With BEEF-vdW (VASP), we obtain for O/Rh(111) an E_ad of O at 1/4 ML coverage of -1.69 eV, a ΔWF at 1/4 ML coverage of 0.75 eV and a perpendicular O–substrate stretch at θ = 1/4 ML of 454 1/cm.

With r²SCAN, we obtain for a Σ = 17 (410) CSL boundary in copper whose loose site and tight site are each occupied by a substitutional sulfur impurity a mean segregation energy ΔE_seg per point defect of -1.12 eV, an excess free volume of 1.57 Å and a specific resistance AR of 0.8998 fΩ m².

With PET-MAD (a learned potential), we obtain for a (101̄5) grain boundary in Ru (structure 2) with a vacancy at the tight site in a 2-fold supercell a mean segregation energy ΔE_seg per point defect of -0.45 eV, a grain boundary energy of 2.12 J/m2 and an excess free volume of 0.346 Å.

Calculations on B migration along Si²⁺–O–Ge (Ge replacing Si⁴⁺) at the Si(001)/SiO₂ interface under -1.2% strain (model B, across 21, ∠Si–O–Si = 150°) with PET-MAD (a learned potential) yield a reaction energy ΔE for the diffusion step of -0.779 eV and an energy barrier for the hop of 0.56 eV.

Calculations on a Σ13(320) grain boundary in Cu with S in hole 1 and O for its roomy atom, in a 2-fold cell with PET-MAD (a learned potential, grain ang: 16, relaxed ang: 12) yield a mean segregation energy ΔE_seg per point defect of -0.493 eV and an excess free volume of 0.873 Å.

Calculations on Pd hopping along Si⁰-Si³⁺-S(for O) at a Si(111)/SiO2 interface, model E (entry 1: Si-Si 2.33 Å, Si-O-Si 114°) at -1.5% strain with PET-MAD (a learned potential) yield an E_f (relative to the atom in c-Si) of 3.76 eV and an energy barrier for the hop of 0.178 eV.

With r²SCAN, we obtain for the gallium dopant replacing silicon at site 2 of atomic plane 5 (coordinated by 4 Si) at the interface between silicon and amorphous Ti₀.₅₀Si₀.₅₀, sample 1 a dopant-induced volume change of -0.0319 Å^3, a residual energy after dopant removal of 0.00036 eV and an absolute residual volume change after dopant removal of 0.074 Å^3.

Calculations on a Σ5(310) boundary in Cu with O segregated interstitially at both position 1 and position 2 with PET-MAD (a learned potential, grain ang: 16, relaxed ang: 12) yield a mean segregation energy ΔE_seg per point defect of -1.19 eV, a grain boundary energy of -0.943 J/m2 and an excess free volume of 1.11 Å.

Calculations on O hopping along Ge(for Si⁴⁺)-CH2(for O)-Si⁴⁺ in amorphous SiO2, model G (across 21: Si-O-Si 130°) with HSE06 (VASP, on relaxed structures) yield a reaction energy ΔE for the diffusion step of -0.991 eV and an energy barrier for the hop of 2.50 eV.

Calculations on oxygen on W(110) at +1% strain with the mean of r2SCAN and BEEF-vdW yield an E_ad of O at 1/4 ML coverage of -4.19 eV, an E_ads(O) from 1/4 to 1/2 ML of -4.13 eV, an oxygen adsorption energy for the coverage step from 1/2 to 1 ML of -3.61 eV, a ΔWF at 1/4 ML coverage of -0.05 eV, a perpendicular O–substrate stretch at θ = 1/4 ML of 493 1/cm and a layer inversion energy for the two outermost layers under adsorbed oxygen of 0.00 eV/atom.

With r²SCAN, we obtain for a Σ = 3 (112) boundary in tungsten with one S_W per 4× cell at the site of large free volume a mean segregation energy ΔE_seg per point defect of -0.337 eV, an excess free volume of 0.395 Å and a specific resistance AR of 1.257 fΩ m².

Calculations on a-Ti₀.₅₀(Si,Ge)0.50/Si₀.₅Ge₀.₅ (wide contact sample 3, dopant: S on Ge, plane 5, site 8, NN: 1 Ge, 3 Si) with r2SCAN (our DFT code, on VASP's structure) yield a segregation energy E_seg from the bulk of -0.569 eV and an electron SBH shift of -0.519 eV.

Calculations on O_ads on Ag/Au(111) capped with one monolayer of Os (strain = +1.5%) with r2SCAN (VASP, free layers: 2, k points: 12, layers: 4) yield an E_ad of O at 1/4 ML coverage of -4.54 eV, an E_ads(O) from 1/4 to 1/2 ML of -3.66 eV, an oxygen adsorption energy for the coverage step from 1/2 to 1 ML of -2.09 eV and a perpendicular O–substrate stretch at θ = 1/4 ML of 338 1/cm.

Calculations on As migration along the Ge–CH₂–Si⁴⁺ path at the Si(111)/SiO₂ interface under -5.0% strain (Ge replacing Si³⁺, CH₂ replacing O, model A, across 33, Si–O–Si angle 149°) with PET-MAD (a learned potential) yield an E_f (relative to the atom in c-Si) of 2.72 eV and a reaction energy ΔE for the diffusion step of 0.453 eV.

Calculations on a Σ13(134) grain boundary in Ir with r²SCAN yield a grain boundary energy of 1.85 J/m2, an excess free volume of 0.339 Å and a specific resistance AR of 0.6383 fΩ m².

Calculations on P in a void of the film (site 1, with no as neighbours) at a contact of amorphous Ti0.50(Si,Ge)0.50 on Si0.5Ge0.5, sample 17 with PET-MAD (a learned potential, unrelaxed) yield a segregation energy E_seg from the bulk of 1.72 eV.

With r2SCAN (our DFT code, unrelaxed), we obtain for Ga for Si in plane 4 (site 1, with 4 Si as neighbours) at a contact of amorphous Co0.50Si0.50 on Si, sample 2 a segregation energy E_seg from the bulk of -0.0341 eV and an electron SBH shift of 0.384 eV.

With PET-MAD (a learned potential), we obtain for oxygen chemisorbed on a one-atom-thick zinc overlayer on the (110) face of molybdenum an E_ad of O at 1/4 ML coverage of -3.02 eV, an E_ads(O) from 1/4 to 1/2 ML of -2.97 eV, an oxygen adsorption energy for the coverage step from 1/2 to 1 ML of -1.73 eV and a perpendicular O–substrate stretch at θ = 1/4 ML of 390 1/cm.

Calculations on the Si³⁺–O–Si⁴⁺ pathway for Si migration in model A of the Si(111)–SiO₂ interface (across 2, θ(Si–O–Si) = 122°, strain ε = -5.0%) with PET-MAD (a learned potential) yield an E_f (relative to the atom in c-Si) of 1.97 eV and a reaction energy ΔE for the diffusion step of 0.0249 eV.

With LDA (SIESTA, unrelaxed, basis: double-ζ polarised), we obtain for a Σ13(510) Cu grain boundary with C at interstitial site 2 a specific resistance AR of 0.4418 fΩ m².

Calculations on the B hop via Si³⁺-O-Si⁴⁺ at the Si(001)–SiO₂ interface (model B, crossing site 1, ∠Si-O-Si = 123°, q = +1) with HSE yield a form. energy (ref. atom in c-Si and same-charge host) of 1.60 eV and a reaction energy ΔE for the diffusion step of -0.854 eV.

Calculations on As for Si in plane 1 (site 1, with 3 Ti, 2 Ge and 1 Si as neighbours) at a contact of amorphous Ti0.62(Si,Ge)0.38 on Si0.5Ge0.5, sample 3 with r2SCAN (VASP, relaxed) yield a segregation energy E_seg from the bulk of -1.30 eV, an electron SBH shift of -0.0925 eV and a dopant-induced volume change of 2.03 Å^3.

With PET-MAD (a learned potential), we obtain for the Σ3(111) grain boundary of iridium with solute N in interstice 1 a mean segregation energy ΔE_seg per point defect of -0.87 eV, a grain boundary energy of -2.11 J/m2 and an excess free volume of 1.09 Å.

With a tunnelling model on r2SCAN (VASP, relaxed), we obtain for the antimony dopant replacing silicon at site 4 of atomic plane 3 (coordinated by 4 Si) at the interface between silicon and amorphous Ti₀.₅₀Si₀.₅₀, sample 14 a log base 10 of the area-specific contact resistance in Ω cm² of -9.33.

With PET-MAD (a learned potential), we obtain for C hopping along Pb(for Si⁰)-Si³⁺-O at a Si(110)/SiO2 interface, model G (entry 7: Si-Si 2.42 Å, Si-O-Si 128°) at -2.0% strain an E_f (relative to the atom in c-Si) of -0.336 eV and a reaction energy ΔE for the diffusion step of 4.27 eV.

Calculations on substitutional Ga on Si site 2 (1 Ge and 3 Si neighbors) in layer 3 of the a-Ti₀.₃₃(Si,Ge)0.67/Si₀.₅Ge₀.₅ interface (sample 4) with a tunnelling model on HSE06 (VASP, unrelaxed) yield a log base 10 of the area-specific contact resistance in Ω cm² of -9.17.

Calculations on the Σ3(111) GB in Cu with one vacancy at the large-volume site and one at the small-volume site, in a 3× supercell with r2SCAN (CP2K, on a learned potential's structure) yield a specific resistance AR of 0.3673 fΩ m².

Calculations on a (112̄3) grain boundary in Ru with S substituted at the small-volume site with PET-MAD (a learned potential) yield a mean segregation energy ΔE_seg per point defect of -1.76 eV, a grain boundary energy of 0.601 J/m2 and an excess free volume of 0.633 Å.

Calculations on oxygen on Co(0001) at +4% strain with BEEF-vdW (VASP) yield an E_ad of O at 1/4 ML coverage of -2.71 eV, an E_ads(O) from 1/4 to 1/2 ML of -1.94 eV, a ΔWF at 1/4 ML coverage of 0.53 eV and a perpendicular O–substrate stretch at θ = 1/4 ML of 436 1/cm.

With r²SCAN, we obtain for substitutional Al on Si site 2 (2 Ge and 2 Si neighbors) in layer 2 of the a-Ti₀.₅₀(Si,Ge)0.50/Si₀.₅Ge₀.₅ interface (sample 5) a dopant-induced volume change of 2.13 Å^3, a residual energy after dopant removal of 0.00020 eV and an absolute residual volume change after dopant removal of 0.10 Å^3.

With HSE06 (VASP), we obtain for oxygen on a monolayer of Re on Os on Pt(111) at +2% strain an E_ad of O at 1/4 ML coverage of -3.69 eV and a ΔWF at 1/4 ML coverage of 0.17 eV.

Calculations on atomic oxygen on a +2% strained Ni(111) surface with BEEF-vdW (VASP) yield an E_ad of O at 1/4 ML coverage of -2.25 eV, an E_ads(O) from 1/4 to 1/2 ML of -1.34 eV, a ΔWF at 1/4 ML coverage of 0.78 eV and a perpendicular O–substrate stretch at θ = 1/4 ML of 463 1/cm.